Calculated properties

## Sr2Pt3ZnGa4 (P-4m2)
r²SCAN results
average Bader volume of Sr: 18.0 Å^3
average Bader volume of Pt: 27.0 Å^3
average Bader volume of Zn: 17.2 Å^3
average Bader volume of Ga: 16.2 Å^3

## MgNi3Rh3P4 (P-6m2)
r²SCAN results
ε_2^inter(0.5 eV): 40
ε_2^inter(0.75 eV): 40
ε_2^inter(1 eV): 38
ε_2^inter(1.25 eV): 31
ε_2^inter(1.5 eV): 25
ε_2^inter(2 eV): 17